Calculated properties

When an O atom (bonded to 2 In and 1 Zn; 2.51 Å from the defect) at an O vacancy holding two H (charge +2; as one H on metal and a hydroxyl; the missing O was bonded to 2 In and 1 Zn; nearest metals In at 2.1 Å, Zn at 2.1 Å, In at 2.2 Å, Ga at 2.9 Å and Zn at 3.4 Å) in amorphous InGaZnO4 (cooled at 3 K/ps) is calculated with LAK on r²SCAN geometries (remark: such values missed their lab check; a learned potential made the glass; the sign means little, as η is near 1), the quadrupole coupling C_Q of ¹⁷O is -4.90 MHz.